DFT results

The complex formed by Sc incorporated on the Ga sublattice and F incorporated on the N sublattice (Sc_Ga–F_N) in gallium nitride (charge +2, atom: F with 1 Sc at 2.09 Å and 3 Ga at 2.19 to 2.31 Å, part of the defect) was studied in HSE06 ΔSCF on r²SCAN geometries (remark: such values missed their lab check, which had only other elements), where its core-level F 1s binding-energy shift (relative to F on N's site at charge +2) equals 0.54 eV. The complex formed by N incorporated on the O sublattice and Ga incorporated on the Hf sublattice (N_O–Ga_Hf) in ordered Hf0.5Zr0.5O2 (Pc) (polar orthorhombic polymorph, (001) planes occupied alternately by hafnium and zirconium, net charge +3, electron spin 1/2, at the oxygen position averaging 2.11 Å from 1 Hf and 2 Zr, symmetry close to C1) was studied in DFT-HSE06, where its net spin on all the Ga atoms equals 0.02 electrons, its net spin on all the Hf atoms equals 0.01 electrons, its net spin on all the N atoms equals 0.54 electrons, its net spin on all the O atoms equals 0.41 electrons and its net spin on all the Zr atoms equals 0.01 electrons. Within r²SCAN+rVV10, the band of the antisymmetric C-H stretch of CH3 bonded to C (2 modes per cell) at the reacting site before the step Et* + H* → C2H6 (earlier: C2H6 dissociates at a bond to H) on Ru(0001) with no preadsorbed species (1.0 nm² per periodic cell) (remark: not checked against measurements) is found to have an infrared intensity (per cell, field normal to the surface) of 3.3 km/mol. Within DD-r²SCAN, C on Al's site next to C on O's site in alpha-Al2O3 (R-3c) (in its lowest form at each charge) (remark: not checked against measurements) is found to have a relaxation volume (charge 0) of 3.0 Å³. An O atom (bonded to 2 In and 2 Zn; 2.55 Å from the defect) at interstitial H (charge -1; as H on metal; nearest metals In at 1.8 Å, In at 1.9 Å, Zn at 2.8 Å, Ga at 2.9 Å and Zn at 3.2 Å) in amorphous In-Ga-Zn oxide (In:Ga:Zn = 5:1:3) was studied in LAK on r²SCAN geometries (remark: such values missed their lab check; a learned potential made the glass; usually not the lowest form at this charge), where its quadrupole coupling C_Q of ¹⁷O equals 0.84 MHz. Within r²SCAN+rVV10, P21/c Hf0.5Zr0.5O2 with 12.5% of the cations replaced by Tm, charge-balanced by O vacancies at 3.12% site concentration (fully relaxed, single Hf14Zr14Tm4O62 SQS) is found to have a mean Bader charge of Tm of 2.21 e, a mean Bader charge of Hf of 2.71 e, a mean Bader charge of Zr of 2.68 e and a mean Bader charge of O of -1.36 e. Within HSE06 on r²SCAN+rVV10 geometries, layered hexagonal (held flat) Zn0.67Mg0.33O with Se on 4.17% of the anion sites (fully relaxed, single Zn32Mg16O46Se2 SQS) (remark: this method missed its lab check) is found to have a theoretical band gap (counting any defect levels) of 2.63 eV. Within rev-vdW-DF2, the sublimation La2(C4H14NSi2)6(s) → La2(C4H14NSi2)6(g) (C4H14NSi2 has SMILES C[SiH](C)[N-][SiH](C)C) (molecular crystal, space group P-1, 2 formula units per primitive cell) (remark: this method missed its lab check on differences between like compounds) is found to have a change in zero-point energy on sublimation of -4.3 kJ/mol.